Computed values

Q: What does PBEsol give for Ta₂NbVO₁₀ (Pm, No. 6) (remark: doubtful: the cell isn't fully relaxed)?
A: The ΔE_mix vs. Pm Ta₃NbO₁₀ and Pm NbV₃O₁₀ is 11.99 meV per atom.